Simulation summary

crystal; case; functional; remark; isotropic ²⁵Mg hyperfine coupling a [MHz]; axial ²⁵Mg hyperfine coupling b (A∥ = a + 2b) [MHz]
B1 MgO; substitutional Pb on the Mg site (Pb_Mg), charge +1, spin 1/2, about Oh symmetry, nucleus: Mg with 6 O at 2.03 to 2.11 Å, 4.27 Å from the atom with the most spin, mean of 6 alike; r2SCAN on HSE06 geometries; the isotropic part lacks core polarization; -3.84; -0.42